{"formula": "TiN(111), with a full layer of O in the places of the next N", "case": "surface Ti atom (bonded to 6 N; 3.4 Å below the surface's top heavy atom; one of 12 alike)", "xc": "r2SCAN ΔSCF on r2SCAN+rVV10 geometries", "remark": "its lab check passed, but had no case like this; an idealized termination", "ΔBE(Ti 2p3/2) vs. the substrate peak [eV]": -0.08, "initial-state contribution to the Ti 2p3/2 core-level shift relative to the substrate peak [eV]": -0.04, "final-state relaxation term in BE(Ti 2p3/2) − BE(substrate Ti 2p3/2) [eV]": -0.04}
{"formula": "bare C54-TiSi2(001)", "case": "surface Ti atom (bonded to 8 Si, and to Br of the adsorbate; 0.1 Å above the adsorbate-free surface's top heavy atom) beside reacted HBr (split into Br (on Ti) and H (on Si and Ti)), coverage 0.64 per nm²", "xc": "r2SCAN ΔSCF on r2SCAN+rVV10 geometries", "remark": "its lab check passed, but had no case like this; the thin slab distorts; the surface is metastable, as it has a lower form; other products may be lower", "ΔBE(Ti 2p3/2) vs. the substrate peak [eV]": 0.87, "initial-state contribution to the Ti 2p3/2 core-level shift relative to the substrate peak [eV]": 1.17, "final-state relaxation term in BE(Ti 2p3/2) − BE(substrate Ti 2p3/2) [eV]": -0.30}